We ran r2SCAN on Mn substituting for Ti (site 1 of 2) in SrTi4O8 [R-3m] (1 in 8) and found that its unit cell dimension a is 5.973 Å, its c-axis length is 17.97 Å, its average distance from the dopant site to its 6 nearest neighbors is 2.126 Å and its relative change in volume per atom is 2.284 %.

When intermetallic Pt7Au2 [P-31m, #162] is calculated with HSE06 (remark: doubtful: it includes the strain energy of another functional's geometry), the ΔH_f is 0.0 eV atom⁻¹.

When the (100) surface of La3Ni2N3P2 [I4/mmm] (3.8 Å film) is calculated with PBEsol, the calculated VBM–CBM gap is 0.0 eV.

When the (001) facet of IrPdSi2 (iridium palladium silicide) [P2_1/m, #11] (t_film = 12.1 Å) is calculated with HSE06, the calculated VBM–CBM gap is 0.0 eV.

We ran LDA+U on tungsten substituting for vanadium (W_V) in Mg3V2O8 (magnesium vanadium oxide) [Cmce, #64] (on 1 of 4 sublattice sites) and found that its calculated largest spacing between adjacent energy levels near the Fermi level is 2.638 eV and its calculated occupied-unoccupied gap is 0.694 eV. Measurements on undoped Mg3V2O8 (Cmce) find an optical gap of 3.85 eV (fundamental absorption boundary, optical absorption).

When a neutral Ni vacancy (site 2 of 2) in Ni6InSn [P-6m2] (24-atom cell, from the pure elements) is calculated with HSE06 (remark: doubtful: it includes the strain energy of another functional's geometry), the defect formation enthalpy ΔH_f is 0.8 eV.

We ran HSE06 on gallium substituting for gold (Ga_Au) in intermetallic CaAu2In [Fm-3m, #225] (on 1 of 16 sublattice sites) (remark: doubtful) and found that its substitution energy E_sub is 0.6 eV.

When Sn2Ge6Se7Te [Cm, #8] is calculated with r2SCAN+rVV10, the unit cell dimension a is 9.287 Å, the unit cell dimension b is 7.821 Å and the c-axis length is 12.01 Å.

When hafnium substituting for niobium (Hf_Nb) in anti-NiAs-type NbN (on 1 of 18 sublattice sites) is calculated with HSE06 (remark: doubtful: it includes the strain energy of another functional's geometry), the substitution energy E_sub is -0.7 eV.

We ran PBEsol on the (100) facet of intermetallic MgLaSn [P4/nmm, #129] (t_film = 4.6 Å) and found that its DOS near E_F (about ±0.2 eV) is 0.971 states/eV per atom.

We ran HSE06 on the (11-20) facet of BaNiGe2 (barium nickel germanide) [R-3m, #166] (t_film = 14.2 Å) and found that its work function φ is 3.1 eV.

When the (111) surface of Fr2WBr6 [Fm-3m] (6.2 Å film) is calculated with PBEsol, the work function φ is 4.0 eV.